{"compound": "O substituting for one Si atom in the outermost atomic layer of Si-terminated IrSi(011)", "system": "indexed with b < a < c, O off-site after relaxation", "method": "BEEF-vdW on rescaled rev-vdW-DF2 geometries", "remark": "the same calculation in rev-vdW-DF2 missed its lab check on pure metals; a whole plane shifted sideways, so it may depend on the slab's size", "substitution energy (O taken from gaseous H2O minus H2, Si returned to solid Si) [eV]": 2.73, "segregation energy (from the like site 4.5 Å deep, negative if this site is favored) [eV]": -2.04}
{"compound": "amorphous Ga-Zn oxide (Ga:Zn = 1:1)", "system": "O atom (bonded to 2 Ga and 1 Zn; to 2 Ga and 2 Zn without the defect; 3.58 Å from the defect) at interstitial H (charge -1; as a hydroxyl; nearest metals Ga at 2.4 Å, Zn at 2.4 Å, Zn at 2.7 Å, Zn at 3.1 Å and Zn at 3.2 Å)", "method": "HSE06 on r2SCAN geometries", "remark": "such values missed their lab check; a learned potential made the glass; metals trap two of the electrons, and in HSE06 such forms are almost never as stable as charge +1; includes a lasting rearrangement of the glass", "quadrupole coupling C_Q of ¹⁷O [MHz]": 4.40}
{"compound": "C2/m β-Ga2O3 as a free-standing (-201) film of 6 cation layers", "system": "indexed on a 12.2 × 3.0 × 5.8 Å cell, 2×1 cell, with 2 × (O replaced by 2 F) on each face per 45 Å² cell", "method": "r2SCAN+rVV10", "remark": "not checked against measurements; the k-mesh can miss a band edge", "electron affinity (from the bulk band edge, mean of both faces) [eV]": 5.57}
{"compound": "solid Ti(C6H7N2)2(NMe2)2 (C6H7N2 has SMILES CN=c1cccc[n-]1)", "system": "molecular crystal, space group Fdd2, 2 formula units per primitive cell", "method": "r2SCAN-D4//rev-vdW-DF2", "remark": "the same calculation in rev-vdW-DF2 missed its lab check on differences between like compounds", "static sublimation energy (no vibrations) [kJ/mol]": 115.2, "sublimation enthalpy at 298 K (estimated as the static energy minus 2RT) [kJ/mol]": 110.3, "D4 dispersion part of the static sublimation energy [kJ/mol]": 80.8}
{"compound": "two-atom system of uncharged Ti and Cu in free space", "system": "lowest-energy state found, separate α and β spatial orbitals", "method": "scalar-relativistic MP2", "remark": "less sure, as one determinant describes the pair poorly; unlike r2SCAN's", "net number of unpaired spins (1.2 Å apart)": 1}
{"compound": "a-TiO2 with an OH site density of 4.1 sites/nm²", "system": "reaction Ru(tmm)(CO)3 → Ru(tmm)(CO)2* + CO (Ru(tmm)(CO)3 = tricarbonyl(trimethylenemethane)ruthenium) at a full inhibitor layer of aniline (bound by aniline + OH* → C6H6N* + H2O; 2.7 per nm²), lateral cell area 1.46 nm², under 10 Pa of gas", "method": "transition-state theory on rev-vdW-DF2//r2SCAN+rVV10", "remark": "not checked against measurements; from a constrained structure, not a true saddle; one patch of a glass that a learned potential made; with estimated vibrations", "log10 of the net rate per site in s⁻¹, ignoring competing reactions (150 °C)": -12.8, "log10 of the net rate per site in s⁻¹, ignoring competing reactions (250 °C)": -10.5, "log10 of the net rate per site in s⁻¹, ignoring competing reactions (350 °C)": -9.0}
{"compound": "α-quartz silicon(IV) oxide", "system": "interstitial N, ground-state structure at each charge state q", "method": "HSE06", "remark": "not checked against measurements", "lowest principal value of the elastic dipole (positive if it expands the crystal) (charge +1, Fermi level at the valence band top) [eV]": -0.1, "middle principal value of the elastic dipole (positive if it expands the crystal) (charge +1, Fermi level at the valence band top) [eV]": 2.0, "highest principal value of the elastic dipole (positive if it expands the crystal) (charge +1, Fermi level at the valence band top) [eV]": 3.2}
{"compound": "gaseous Ga(OH)3", "method": "PBE0-D3(BJ)", "dipole moment [D]": 0.01, "HOMO energy [eV]": -9.06, "theoretical HOMO-LUMO gap [eV]": 7.77, "zero-point energy [kJ/mol]": 107.8, "standard entropy at 298 K [J/(mol K)]": 316, "harmonic wavenumber of the strongest infrared band [cm-1]": 312}
{"compound": "amorphous In-Ga-Zn oxide (In:Ga:Zn = 1:1:2)", "system": "In atom (neighbours O at 2.04, 2.09, 2.12, 2.14 and 2.31 Å; nearest metal Zn at 2.92 Å; 4.61 Å from the defect) at an O vacancy (charge +1; the missing O was bonded to 2 Ga and 1 Zn; nearest metals Ga at 1.7 Å, Ga at 2.2 Å, Ga at 3.1 Å, Zn at 3.3 Å and Zn at 3.4 Å)", "method": "HSE06 on r2SCAN geometries", "remark": "not checked against measurements; a learned potential made the glass; this method's Ga and In couplings were 30 to 70% too small in two measured radicals; the isotropic part lacks core polarization; this form is never the stable one in HSE06", "isotropic ¹¹⁵In hyperfine coupling [MHz]": 162, "principal ¹¹⁵In hyperfine value (smallest in size) [MHz]": 159, "principal ¹¹⁵In hyperfine value (middle in size) [MHz]": 160, "principal ¹¹⁵In hyperfine value (largest in size) [MHz]": 168}
{"compound": "indium zinc oxide (amorphous, 1 In per 3 Zn)", "system": "Zn atom (bonded to 4 O; 4.00 Å from the defect) at an O vacancy holding two H (charge 0; as two H on metals; the missing O was bonded to 2 In and 2 Zn; nearest metals Zn at 1.9 Å, Zn at 2.3 Å, In at 2.4 Å, In at 2.6 Å and Zn at 2.7 Å)", "method": "LAK on r2SCAN geometries", "remark": "such values missed their lab check; a learned potential made the glass; includes a lasting rearrangement of the glass", "quadrupole coupling C_Q of ⁶⁷Zn [MHz]": 14.1}
{"compound": "Rh(211) with adsorbed POF3", "method": "RPBE//rev-vdW-DF2", "remark": "the same calculation in rev-vdW-DF2 missed its lab check; some starts fell apart, so it may be short-lived", "adsorption energy (negative if bound) [eV]": 0.06, "formation energy (against H2O(g), PH3(g), HF(g) and H2(g)) [eV]": -1.17}
{"compound": "HF2⁻-induced splitting of B(OH)2-NHSiH3 (SiBN model cluster) at its B–N bond under aqueous conditions", "system": "3 additional explicit waters, etchant concentration 1 mol/L, associative mechanism, alternative to the lowest-energy path located", "method": "ωB97M-V/SMD//B3LYP-D4", "remark": "this method missed its lab check", "Gibbs energy barrier at 25 °C (largest rise from the reactants or any minimum reached first) [kJ/mol]": 84.6}
{"compound": "electron-induced loss of a singly charged oxygen cation from gas-phase ReO2Cl leaving neutral ReOCl and 2 free electrons", "method": "PBE0-D3(BJ)//ωB97X-D3(BJ)", "remark": "not checked against measurements", "thermochemical threshold energy at 0 K [eV]": 20.45}
{"compound": "monoclinic P21/c Hf0.5Zr0.5O2 with 18.8% cation-site Gd doping and 4.69% of O sites vacant for charge compensation", "system": "unstressed, disorder represented by a single Hf13Zr13Gd6O61 quasirandom cell", "method": "HSE06", "remark": "not checked against measurements; 4f levels left out", "theoretical band gap (counting any defect levels) [eV]": 5.33}
{"compound": "Ge-substituted SnO2 (P42/mnm, 2.08% of the Sn sublattice, dopant concentration 5.7×10²⁰ cm⁻³)", "system": "periodic neutral impurities, r2SCAN lattice of the undoped host, spin-orbit coupling neglected", "method": "LAK on r2SCAN geometries", "remark": "not checked against measurements", "dopant scattering potential for electrons (rms matrix element times cell volume, between states 0.57 Å⁻¹ apart and 1.07 eV from the band edge) [eV Å³]": 8}
{"compound": "amorphous InGaZnO_x (In/Ga/Zn molar ratio 5/1/6)", "system": "Zn atom (bonded to 4 O at 1.93 to 2.02 Å), pristine, quenched model 1", "method": "r2SCAN", "remark": "such values missed their lab check; a learned potential made the glass; the sign means little, as η is near 1", "quadrupole coupling C_Q of ⁶⁷Zn [MHz]": -14.4, "field-gradient asymmetry η": 0.93}